Task: estimate the DFT-r2SCAN result for LaCoC (P21/c, monoclinic).
Answer: states at the Fermi level 0.19 per eV per atom

Task: estimate the r2SCAN+U result for MnPtO4 (P21/c).
Answer: sizes of spin moments (with spin-orbit coupling, Mn) 2.57 μB

Q: What does r2SCAN+U give for Ac2FeSnO6 (P21/c, monoclinic)?
A: The distance to the next valence band of its spin is 1.03 eV.

Task: estimate the DFT-r2SCAN result for Zr2FeCo (P4/mmm, tetragonal).
Answer: magnetic moment 0.32 μB per atom

Q: What does DFT-r2SCAN give for BaCo2Ga6Al3 (P6/mmm, hexagonal)?
A: The colour CIELAB (L*) is 82, the colour CIELAB (a*) is -1, the colour CIELAB (b*) is 1 and the colour CIELAB (C*) is 1.

Q: What does DFT-r2SCAN give for NaCl-type neodymium mononitride?
A: The elastic constant (C11) is 295 GPa, the elastic constant (C12) is 73.8 GPa and the elastic constant (C44) is 98.1 GPa.

Task: estimate the DFT-r2SCAN result for MnRhTiTe4 (P1, triclinic).
Answer: plasma frequency 1.59 eV, rms Fermi velocity 2.59 ×10⁵ m/s, resistivity times mean free path 53.5 ×10⁻¹⁶ Ω m², lowest plasma frequency 1.17 eV, highest plasma frequency 1.86 eV and resistivity times mean free path along best axis 41.5 ×10⁻¹⁶ Ω m²

Q: What does r2SCAN+U+rVV10 give for TlCo2SnCl8 (R-3, rhombohedral)?
A: The calculated least direct gap is 0.41 eV and the calculated band gap with spin-orbit coupling is 0.35 eV.

Q: What does r2SCAN+SOC give for AcReO4F2 (P1)?
A: The valence spin splitting is 150 meV, the conduction spin splitting is 44 meV and the conduction spin splitting coefficient α is 0.23 eV Å.

Q: What does DFT-r2SCAN give for Zr2RhAu6 (C2/m)?
A: The wavelength (dip in reflectance) is 420 nm and the reflectance (dip in reflectance) is 48 %.

Q: What does r2SCAN+U+rVV10 give for CsKCoBr4 (P21/m, monoclinic)?
A: The distance to the next valence band of its spin is 0.00 eV.

Q: What does r2SCAN+U give for RbKPuO4 (Cmcm, orthorhombic)?
A: The magnetisation is 0.18 T.

Task: estimate the r2SCAN shifted to the HSE06 gap result for ZnMo2O7 (P21, monoclinic).
Answer: refractive index at 589 nm (at 49° from c) 2.01, refractive index at 589 nm (along b) 2.09 and refractive index at 589 nm (at 30° from a) 2.11

Task: estimate the DFT-r2SCAN result for La3CoGaS7 (P63, hexagonal).
Answer: hole mass (in the ab plane) 9.2 m_e and hole mass (along c) 1.8 m_e

Task: estimate the DFT-r2SCAN result for AgCu2Se2 (C2/c, monoclinic).
Answer: nearest neighbours (Cu–Se) 2.40 Å and nearest neighbours (Ag–Se) 2.59 Å

Task: estimate the DFT-r2SCAN result for BaCaAg4 (P6/mmm, hexagonal).
Answer: states at the Fermi level per eV per atom of its element (Ba 5d) 0.49, states at the Fermi level per eV per atom of its element (Ca 3d) 0.27 and states at the Fermi level per eV per atom of its element (Ag 4d) 0.020

Q: What does DFT-r2SCAN give for BaPr2ZnS5 (I4/mcm, tetragonal)?
A: The mean Bader basin volume (Ba) is 26.5 Å³, the mean Bader basin volume (Pr) is 19.1 Å³, the mean Bader basin volume (Zn) is 12.3 Å³ and the mean Bader basin volume (S) is 27.7 Å³.

Q: What does DFT-r2SCAN give for scandium trialuminide (P63/mmc, hexagonal)?
A: The nearest neighbours (Al–Al) is 2.76 Å and the nearest neighbours (Sc–Al) is 2.87 Å.

Task: estimate the DFT-HSE06 result for Tl2Ni(CN)4 (P21/c, monoclinic).
Answer: calculated band gap 3.34 eV

Q: What does DFT-r2SCAN give for La5Ru3Ge2 (I213)?
A: The electrons per atom (filled shells, La 5d) is 2.2, the band centre from the Fermi level (filled shells, La 5d) is -2.13 eV, the electrons per atom (filled shells, La 4f) is 0.2, the band centre from the Fermi level (filled shells, La 4f) is -1.60 eV, the electrons per atom (filled shells, Ru 4d) is 7.4 and the band centre from the Fermi level (filled shells, Ru 4d) is -2.16 eV.

Task: estimate the DFT-r2SCAN result for La2Au4GeSi3 (P-4m2, tetragonal).
Answer: shear modulus 40.6 GPa, Young's modulus 109 GPa, Poisson ratio 0.34, density 10.1 g/cm³, hydrostatic bulk modulus 113 GPa and universal anisotropy index 0.25

Task: estimate the DFT-r2SCAN result for Cs6PbF8 (R-3).
Answer: nearest neighbours (Pb–F) 2.47 Å and nearest neighbours (Cs–F) 2.97 Å

Task: estimate the r2SCAN+U result for CoSn(BO3)2 (R-3, rhombohedral).
Answer: electron mass (in the ab plane) 0.73 m_e and electron mass (along c) 1.5 m_e

Task: estimate the r2SCAN+U result for Mn2O(PO4) (C2/c, monoclinic).
Answer: electron density of states mass 6.3 m_e, effective density of conduction states at 300 K 4e+20 per cm³, distance to the next conduction band of its spin 0.52 eV, hole mass 3.6 m_e, hole density of states mass 3.2 m_e and effective density of valence states at 300 K 1.4e+20 per cm³

Q: What does DFT-r2SCAN give for Mg4Ga5 (C2/m, monoclinic)?
A: The states at the Fermi level is 0.29 per eV per atom.

Task: estimate the r2SCAN+rVV10 shifted to the HSE06 gap result for elpasolite Cs2NaEuCl6.
Answer: direct absorption at 589 nm 0.00 per μm and efficiency of an ideal solar cell 0.5 μm thick by direct absorption 9.7 %

Task: estimate the DFT-r2SCAN result for Mg4Au5Sn (P4/mmm, tetragonal).
Answer: width of hyperbolic range 0.00 eV and mean interband ε2 from 800 to 2500 nm 62

Q: What does DFT-HSE06 give for Mg2SiS4 (I-42m, tetragonal)?
A: The calculated least direct gap is 5.05 eV and the calculated band gap with spin-orbit coupling is 4.77 eV.

Task: estimate the DFT-r2SCAN result for YBi12O20 (I23, cubic).
Answer: mean Bader basin volume (Y) 13.1 Å³, mean Bader basin volume (Bi) 19.5 Å³ and mean Bader basin volume (O) 14.2 Å³

Q: What does DFT-r2SCAN give for Ag6Mo10O33 (P-1, triclinic)?
A: The distance to the next valence band is 0.01 eV.

Task: estimate the r2SCAN+rVV10 shifted to the HSE06 gap result for C11H17NO (C2, monoclinic).
Answer: refractive index at 589 nm (at 47° from a) 1.58, refractive index at 589 nm (along b) 1.71 and refractive index at 589 nm (at 25° from c) 1.76

Task: estimate the DFT-r2SCAN result for TiTaSnC (P-6m2, hexagonal).
Answer: permittivity at 633 nm (ε1) 1.1 and permittivity at 633 nm (ε2) 15